CuGaSn in R-3m was studied in r2SCAN, where its ε′(633 nm) equals -37 and its imaginary part of the relative permittivity at 633 nm equals 42.

Within r2SCAN+rVV10 shifted to the HSE06 gap, Ba2IBrF2 in P4mm is found to have a n<sub>o</sub>(589 nm) of 1.87 and a refractive index for 589 nm light polarised parallel to the c-axis of 1.85.

Within r2SCAN, Au1 Ba2 Sr2 in P4/mmm is found to have an optical reflectivity R at 450 nm of 50 %, an optical reflectivity R at 550 nm of 56 %, an optical reflectivity R at 633 nm of 63 % and an optical reflectivity R at 650 nm of 60 %.

ZrCuIn in Cmcm was studied in r2SCAN, where its interband ε<sub>2</sub> at 3 eV equals 17 and its interband ε<sub>2</sub> at 5 eV equals 11.

Within r2SCAN, Ir2 Pd1 Zn9 in P4/mmm is found to have a L* of 80, a colour parameter a* of 7, a color parameter b* of 16 and a C* of 17.

Be12 Mn1 in I4/mmm was studied in r2SCAN, where its shear modulus equals 131 GPa, its Young's modulus equals 286 GPa, its Poisson's coefficient ν equals 0.09, its ρ<sub>calc</sub> equals 2.53 g/cm3, its hydrostatic bulk modulus equals 117 GPa and its universal anisotropic index equals 0.17. In experiments on Be12 Mn1 (I4/mmm), the density is 2.4 g/cm³ (298 K).

Within r2SCAN+rVV10, Cl3 Cs2 O2 Rb5 in I4/mmm is found to have a calculated band gap E<sub>g</sub> of 1.09 eV.

Within r2SCAN, ScHfRh2 in Fm-3m is found to have an interband ε<sub>2</sub> at 3 eV of 7.4 and an interband ε<sub>2</sub> at 5 eV of 14.

Within r2SCAN, B7 Mn1 Zr3 in Cmcm is found to have a Zr 4d PDOS per atom integrated over occupied states of 3.0, an E<sub>F</sub>-referenced center of mass of the occupied Zr 4d partial DOS of -3.40 eV, a Mn 3d PDOS per atom integrated over occupied states of 5.7, an E<sub>F</sub>-referenced center of mass of the occupied Mn 3d partial DOS of -2.86 eV, a B 2p PDOS per atom integrated over occupied states of 2.5 and an E<sub>F</sub>-referenced center of mass of the occupied B 2p partial DOS of -4.88 eV.

F21 Rb5 Zr4 in P2<sub>1</sub> was studied in HSE06, where its calculated band gap E<sub>g</sub> equals 8.23 eV.

ludwigite Ni<sub>5</sub>SnO<sub>4</sub>(BO<sub>3</sub>)<sub>2</sub> was studied in r2SCAN+U, where its size of the spin moment per nickel atom with spin-orbit interaction included equals 1.69 μ_B.

Ga9 Rh2 Sc3 in Immm was studied in r2SCAN, where its volume-specific absorption cross-section σ<sub>abs</sub>/V of a small sphere in H₂O (400–700 nm) equals 12 μm²/μm³ and its volume-specific absorption cross-section σ<sub>abs</sub>/V of a small sphere in H₂O (700–1350 nm) equals 3.6 μm²/μm³.